r2SCAN run on HoTa₃O₆ (space group P6₃22) finished: density = 10.60 g/cm³, energy relative to the most stable decomposition products = 48 meV/atom
r2SCAN run on Rb₂ZnAlAs₂Br (space group I4̄m2) finished: density = 4.23 g/cm³, energy relative to the most stable decomposition products = -14 meV/atom, cohesive energy = 2.95 eV atom⁻¹
r2SCAN+U+rVV10 run on CrVO₂(OH)₂ (space group C2/m) finished: density = 3.96 g/cm³, energy relative to the most stable decomposition products = 19 meV/atom
r2SCAN run on PtZnSn (space group F-43m) finished: density = 10.75 g/cm³, energy relative to the most stable decomposition products = 8 meV/atom, cohesive energy = 3.96 eV atom⁻¹, DOS at the Fermi level = 0.36 per eV per atom
r2SCAN run on Hf₂ZrB₂C₂ (space group R3̄m) finished: density = 10.13 g/cm³, energy relative to the most stable decomposition products = 61 meV/atom, cohesive energy = 7.59 eV atom⁻¹, DOS at the Fermi level = 0.14 per eV per atom
r2SCAN run on Zn₄Si₁₀O₂₃F₂ (space group C2) finished: density = 2.87 g/cm³, energy relative to the most stable decomposition products = 28 meV/atom, cohesive energy = 5.82 eV atom⁻¹
r2SCAN+D4 run on HfO(SeO₃) (space group Pnma) finished: density = 6.08 g/cm³
r2SCAN+rVV10 run on Pt₃S₄ (space group Fmmm) finished: density = 7.16 g/cm³, energy relative to the most stable decomposition products = 312 meV/atom, cohesive energy = 4.56 eV atom⁻¹, DOS at the Fermi level = 0.45 per eV per atom
r2SCAN+rVV10 run on BiSbTe₃ (space group P2/m) finished: density = 6.94 g/cm³, energy relative to the most stable decomposition products = 0 meV/atom, cohesive energy = 2.75 eV atom⁻¹
r2SCAN+rVV10 run on HgCdIn4Se8 (space group F-43m) finished: density = 6.30 g/cm³, cohesive energy = 3.09 eV atom⁻¹
r2SCAN run on KAu2Tl (space group Pmma) finished: density = 9.95 g/cm³, energy relative to the most stable decomposition products = 35 meV/atom, cohesive energy = 2.68 eV atom⁻¹, DOS at the Fermi level = 0.43 per eV per atom
r2SCAN run on Zr₄CN₃ (space group P6₃/mmc) finished: density = 7.07 g/cm³, energy relative to the most stable decomposition products = 118 meV/atom, cohesive energy = 7.22 eV atom⁻¹, DOS at the Fermi level = 0.29 per eV per atom
PBEsol run on Ba₄InSnSb₂O₁₂ (space group R3̄m) finished: density = 7.04 g/cm³, energy relative to the most stable decomposition products = 5 meV/atom, DOS at the Fermi level = 0.05 per eV per atom
r2SCAN run on TaMnRu2 (space group Fm-3m) finished: density = 12.27 g/cm³, energy relative to the most stable decomposition products = -46 meV/atom, DOS at the Fermi level = 0.79 per eV per atom
r2SCAN+rVV10 run on AgRh₂Ir₃Sb₄Te₂Se₆ (space group P3) finished: density = 9.34 g/cm³, energy relative to the most stable decomposition products = 51 meV/atom, cohesive energy = 4.33 eV atom⁻¹, DOS at the Fermi level = 0.18 per eV per atom
r2SCAN+U+rVV10 run on CuSeCl₅ (space group C2) finished: density = 3.22 g/cm³
r2SCAN run on Mg₅ZnSn₆Sb₁₂ (space group I4̄) finished: density = 4.78 g/cm³, energy relative to the most stable decomposition products = 12 meV/atom
r2SCAN run on LiPtAsO₅ (space group P1̄) finished: density = 6.69 g/cm³, energy relative to the most stable decomposition products = 50 meV/atom, cohesive energy = 4.30 eV atom⁻¹
r2SCAN+rVV10 run on CuCrS2 (space group P63mc) finished: density = 4.62 g/cm³, energy relative to the most stable decomposition products = 39 meV/atom, cohesive energy = 4.26 eV atom⁻¹
r2SCAN run on LiAuGa2 (space group Fm-3m) finished: density = 9.06 g/cm³, energy relative to the most stable decomposition products = 99 meV/atom, cohesive energy = 2.96 eV atom⁻¹, DOS at the Fermi level = 0.23 per eV per atom
r2SCAN run on Be₆GeSi₄O₁₂ (space group I4̄3m) finished: density = 3.14 g/cm³, cohesive energy = 6.16 eV atom⁻¹
r2SCAN run on Ag₃Au₃In (space group Cm) finished: density = 13.60 g/cm³, energy relative to the most stable decomposition products = 12 meV/atom, DOS at the Fermi level = 0.25 per eV per atom
r2SCAN run on BaMg₃Zn₂ (space group P6/mmm) finished: density = 3.77 g/cm³, energy relative to the most stable decomposition products = 22 meV/atom, cohesive energy = 1.82 eV atom⁻¹, DOS at the Fermi level = 0.61 per eV per atom
r2SCAN+rVV10 run on Sc₂IrIn (space group Fm3̄m) finished: density = 8.74 g/cm³, energy relative to the most stable decomposition products = 114 meV/atom, cohesive energy = 5.39 eV atom⁻¹, DOS at the Fermi level = 0.48 per eV per atom